LDA run on zircon-type LuVO4 [I41/amd] (remark: doubtful: it includes the strain energy of another functional's geometry) finished: E_f = -3.29 eV per atom
OFR2 run on Au-Al compound AuAl [P2_13, No. 198] finished: density of states within about 0.2 eV of the Fermi energy = 0.182 states/eV per atom
r2SCAN run on K2GeSeTe [P2_1/m, No. 11] finished: mean Ge NN distance = 2.395 angstrom
PBEsol run on Hg3Al3S3I2Br [P31m, No. 157] finished: average electron effective mass = 0.24 m0
HSE06 run on Tl2AlH5 [P4/mmm] (remark: without LO-TO splitting) finished: highest optical phonon frequency at Γ = 1483 1/cm
r²SCAN+D3(BJ) run on Y2SiBr2 [R-3m] finished: calculated band gap Eg = 0.23 eV
LDA run on BeCdSe2 (beryllium cadmium selenide) [Cm, No. 8], biaxial ε∥ = -1.5%, (010) plane finished: calculated smallest valence-to-conduction band gap at the same k-point = 1.472 eV
PET-MAD-S 1.6 (machine-learned potential) run on LaAlWO6 (lanthanum aluminum tungsten oxide) [P312, No. 149] finished: Voigt–Reuss–Hill shear modulus = 64.21 GPa, modulus of elasticity (Hill average) = 168.6 GPa, elastic stiffness c11 = 274.6 GPa, elastic stiffness c12 = 124.1 GPa, elastic stiffness c13 = 89.60 GPa, elastic stiffness c33 = 214.2 GPa
PBEsol run on BaIr2Cu [R3m] (remark: without LO-TO splitting) finished: highest optical phonon frequency at Γ = 225 1/cm
r2SCAN run on AlN [F-43m], -1% uniaxial strain along [111] finished: strain energy Es = 1.576 meV atom⁻¹, σ_uniaxial (tensile > 0) = -4.574 GPa
PBEsol run on Zn2ZrTiO6 (zinc zirconium titanium oxide) [R3, No. 146] finished: elastic stiffness c13 = 132.7 GPa, elastic stiffness c33 = 263.1 GPa, elastic stiffness c44 = 69.88 GPa, VRH Poisson's ratio = 0.333, polycrystalline P-wave velocity = 7.200 km/s, transverse wave speed cT in a polycrystalline solid = 3.602 km/s
LDA run on Hf4VS6Se4 [P3m1] finished: magnetic moment = 0.07 μB per atom
rVV10 run on HfZr2SSe5 [P3m1] finished: E_f = -1.37 eV per atom
HSE06 run on Nb-Ta-Mo compound NbTa4Mo [P3m1, No. 156] finished: calculated band gap Eg = 0.00 eV
r2SCAN run on Sc-Zn-Ga compound Sc3Zn2Ga [P-3m1, No. 164] (remark: without LO-TO splitting) finished: highest optical phonon frequency at Γ = 237 1/cm
r²SCAN-L run on ordered Cd0.75Hg0.25Te [R3m, No. 160], +0.75% [1-100] uniaxial strain finished: calculated smallest valence-to-conduction band gap at the same k-point = 0.427 eV [experimental value: Cd0.75Hg0.25Te (alloy, F-43m): optical gap 1.15 eV (film, electrodeposited as x = 0.72, annealed at 300 C with Hg loss, optical absorption)]
r2SCAN run on ordered In0.5Ga0.5As [Cm, No. 8], biaxial ε∥ = +1.5%, (001) plane finished: distance from In to its farthest first-shell neighbor = 2.652 angstrom, strain perpendicular to the (001) plane = -1.157 %
PBEsol run on Ti-Ta-Ru-Al compound TiTaRuAl5 [P4/mmm, No. 123] finished: calculated band gap Eg = 0.00 eV
PBEsol run on Sc2S2Te [Immm, No. 71] finished: hole conductivity effective mass (directional harmonic mean) = 0.248 m0, Voigt–Reuss–Hill shear modulus = 32.43 GPa, modulus of elasticity (Hill average) = 81.00 GPa, VRH Poisson's ratio = 0.249, polycrystalline P-wave velocity = 4.996 km/s
LAK run on Zr2TiNbGe2 (zirconium titanium niobium germanide) [P-4m2, No. 115] (remark: doubtful: it includes the strain energy of another functional's geometry) finished: E_f = -0.74 eV per atom
SevenNet-0 (machine-learned potential) run on Ti-Nb-Co compound Ti4NbCo5 [P4/mmm, No. 123] finished: bulk modulus B = 165 GPa
HSE06 run on La-Y-Au-In compound La5YAu4In2 [I4mm, No. 107] (remark: doubtful: the average over energy may be far from the value at the Fermi level itself, and can even change the other way) finished: density of states within about 0.4 eV of the Fermi energy = 0.652 states/eV per atom
LDA run on InB3Sb2As2 [R3m, No. 160] finished: density of states within about 0.2 eV of the Fermi energy = 0.155 states/eV per atom
r2SCAN run on Ti3VC2Ga2 [P3m1, No. 156] finished: E_f = -0.82 eV per atom
HSE06 run on GaAlPN [P-4m2, No. 115] (remark: doubtful: it includes the strain energy of another functional's geometry) finished: E_f = -0.55 eV per atom
MS2 run on Mg-Sn compound MgSn [P-6m2, No. 187] finished: density of states within about 0.2 eV of the Fermi energy = 0.448 states/eV per atom
r2SCAN run on GaB3N3As [R3m, No. 160], at the lattice parameters of AlB3N3As (remark: without LO-TO splitting) finished: highest optical phonon frequency at Γ = 1171 1/cm
PBEsol run on CdZnO2 [I-42d] (remark: without LO-TO splitting) finished: highest optical phonon frequency at Γ = 517 1/cm
LDA run on K2MgSiTe4 [I-4, No. 82] (remark: doubtful) finished: hole conductivity effective mass (directional harmonic mean) = 0.525 m0
SOGGA11 run on Li-Sr-Bi compound LiSrBi [P6_3/mmc, No. 194] finished: V/N = 30.3 Å^3/atom
PBEsol run on CuAlSTe [Cc, No. 9] finished: V/N = 22.0 Å^3/atom
PET-OMat-S (machine-learned potential) run on AgGaSnSe4 [I-4] finished: E_f = -0.41 eV per atom